At the r²SCAN level, a (101) slab of Mo<sub>5</sub>W<sub>4</sub>Ta (P4/mmm, no. 123) (film 12.4 angstroms in thickness) (remark: doubtful) shows a density of states within about 0.2 eV of the Fermi energy of 0.653 states/eV per atom. At the HSE06 level, a (110) slab of Al<sub>2</sub>YLa (P4/mmm, no. 123) (film 20.6 angstroms in thickness) shows a density of states within about 0.2 eV of the Fermi energy of 0.366 states/eV per atom. At the optB88-vdW level, a (110) slab of full-Heusler GaRu<sub>2</sub>V (film 4.2 angstroms in thickness) shows a density of states within about 0.2 eV of the Fermi energy of 0.905 states/eV per atom. At the rev-vdW-DF2 level, a (100) slab of AlGaAu<sub>2</sub>Ca (P4/nmm, no. 129) (film 6.5 angstroms in thickness) (remark: doubtful) shows a density of states within about 0.2 eV of the Fermi energy of 0.469 states/eV per atom. At the PBEsol level, a slab cut parallel to the (10-10) plane of Pd<sub>2</sub>LaMgGe<sub>2</sub> (thickness ≈ 8 Å, indices referred to the ordered cell, Ni substituted for the outermost Pd) shows a density of states within about 0.2 eV of the Fermi energy of 0.549 states/eV per atom. At the HISS+SOC level, a slab cut parallel to the (100) plane of Sn<sub>3</sub>PdBa (~10 Å thick) (remark: doubtful) shows a density of states within about 0.2 eV of the Fermi energy of 0.336 states/eV per atom. According to LDA, a slab cut parallel to the (311) plane of Al<sub>2</sub>Pt (ca. 7 Å thick, outermost aluminum exchanged for nickel) has a density of states within about 0.2 eV of the Fermi energy of 0.437 states/eV per atom. At the LDA level, Pd<sub>3</sub>AsSe (C2/m, no. 12) shows a density of states within about 0.2 eV of the Fermi energy of 0.582 states/eV per atom. At the r²SCAN level, a (110) slab of CuYSi<sub>3</sub> (P2/m, no. 10) (film 8.4 angstroms in thickness) shows a density of states within about 0.2 eV of the Fermi energy of 0.216 states/eV per atom. At the r²SCAN+SOC level, Ga<sub>4</sub>CuIr<sub>2</sub>Sr (R-3m, no. 166) shows a density of states within about 0.2 eV of the Fermi energy of 0.429 states/eV per atom. At the HISS level, the (10-11) surface of Pd2AuBi4 (R-3m) (3.9 Å film) shows a density of states within about 0.2 eV of the Fermi energy of 0.132 states/eV per atom. According to vdW-DF2, a (110) slab of ZnPd<sub>4</sub>Pt<sub>4</sub> (I4/mmm, no. 139) (film 11.6 angstroms in thickness) has a density of states within about 0.2 eV of the Fermi energy of 1.200 states/eV per atom. According to PBEsol, a (110) slab of WVGe<sub>4</sub> (P4/mmm, no. 123) (film 9.3 angstroms in thickness) has a density of states within about 0.2 eV of the Fermi energy of 0.761 states/eV per atom, a spin polarisation of the electronic states near the Fermi level of -6.02 % and a maximum site-projected spin moment of 1.162 μB. At the TM level, Al<sub>3</sub>Cu<sub>2</sub>Rh (P4/mmm, no. 123) shows a density of states within about 0.2 eV of the Fermi energy of 0.361 states/eV per atom. According to rMS-RPBEl, a (100) slab of OsLaGe<sub>3</sub> (I4mm, no. 107) (film 8.8 angstroms in thickness) (remark: doubtful) has a density of states within about 0.2 eV of the Fermi energy of 0.515 states/eV per atom. According to r²SCAN, a (010) slab of SnIn<sub>5</sub>Ag<sub>2</sub> (Cm, no. 8) (film 4.8 angstroms in thickness) (remark: doubtful) has a density of states within about 0.2 eV of the Fermi energy of 0.376 states/eV per atom.